DFT results

trigonal titanium tin niobium sulfide TiSn2NbS8 (P3m1) | LDA | formation energy -0.9 eV/atom
D022 VNi3 (I4/mmm) | LDA | density of states within about 0.2 eV of the Fermi level 0.640 states/eV per atom | mean Fermi velocity 2.831 10⁵ m/s